{"compound": "bare Cu(100)", "system": "MoCl5 adsorbed on a full inhibitor layer of aniline (bound by aniline → C6H6N* + ½ H2; 3.9 per nm²), less one molecule per cell,, 1.01 nm² cell", "method": "r2SCAN+rVV10", "remark": "the inhibitors move aside, over an unknown barrier", "shortest distance from the molecule's Cl to the surface's Cu [Å]": 2.30, "shortest distance from the molecule's Mo to an inhibitor's N [Å]": 2.17, "height of the precursor's Mo above the undisturbed layer's top heavy atom [Å]": -1.7, "net Bader charge of the adsorbed molecule [e]": -1.07}